Calculated properties

MACE-MPA-0 (machine-learned potential) predicts that Ag2SnSb (R3m) (remark: without LO-TO splitting) has a maximum zone-center phonon frequency (no LO-TO splitting) of 109 cm-1.
MACE-MPA-0 (machine-learned potential) predicts that W$_2$Re (Cmmm) has an enthalpy of formation of 0.1 eV/atom.